Calculated properties

InGaZnO$_{4}$ (amorphous, low density, 5.53 g/cm³), O atom (bonded to 3 In; 3.06 Å from the defect) at an O vacancy holding one H (charge +1; as H on metal; the missing O was bonded to 2 In and 1 Zn; nearest metals In at 1.9 Å, In at 2.0 Å, In at 3.2 Å, Zn at 3.4 Å and In at 3.4 Å) by r2SCAN meta-GGA (remark: not checked against measurements; a learned potential made the glass; includes a lasting rearrangement of the glass; without the cell's charged background, about 0.2 eV higher per unit of positive charge; with the core hole its sign may differ) → initial-state ΔBE(O 1s) vs. the O mean in the defect-free film -0.76 eV, change in the atom's initial-state O 1s binding energy on introducing the defect -0.17 eV